{"compound": "interstitial H near the interface of SiO2 on 4H-SiC(1-100)", "system": "5.6 Å into the 4H-SiC from interface 2, bonded to 1 C at charge +1, bonded to 4 Si at charge -1", "method": "HISS", "remark": "one site in one model; a metastable level in HSE06; the same calculation in HSE06 missed its lab check", "transition level above valence band of 4H-SiC (+1/0) [eV]": 2.80, "transition level above valence band of 4H-SiC (0/-1) [eV]": 1.45}
{"compound": "otherwise adsorbate-free InAs(110) surface", "system": "reaction H* + H* → H2(g) (recombinative desorption) at two top atoms that face each other across a trough (In-H and As-H), surface cell area 1.57 nm²", "method": "transition-state theory on r²SCAN+rVV10", "remark": "this method missed its lab check on barriers", "log10 of the rate constant of crossing the barrier in s⁻¹ (400 °C)": 8.7, "log10 of the rate constant of crossing the barrier in s⁻¹ (550 °C)": 9.5, "log10 of the rate constant of crossing the barrier in s⁻¹ (700 °C)": 10.0}
{"compound": "defect complex of an oxygen vacancy and an added sulfur atom near the a-HfO2/a-In2O3 heterointerface", "system": "at a depth of 0.0 Å in amorphous HfO2 from interface 1", "method": "r2SCAN meta-GGA", "remark": "one site in one model; a lower state of another sort isn't counted; a lower structure may be missing; the defect moves or rebonds away from this site; includes a wider rearrangement of the stack; an unsure charge correction; its depth differs with its charge; not checked against measurements", "binding energy (positive if bound) relative to a free S atom (Fermi level at the VBM of amorphous In2O3) [eV]": 6.08, "binding energy (positive if bound) relative to a free S atom (Fermi level at mid-gap of amorphous In2O3) [eV]": 3.83}
{"compound": "GeS2 glass", "system": "reaction S-S + CH3OH → S-OCH3 + H-S of one molecule with one S-S bond, at one 2.06 Å bond picked as typical, with the attacked S bonded to 1 S and 1 Ge, and the leaving S to 2 S at an angle of 107° to the bond", "method": "r²SCAN+rVV10", "remark": "this method missed its lab check on reaction energies; a learned potential made the glass", "reaction energy (from the free gas and the empty glass, negative if favourable) [eV]": 0.66}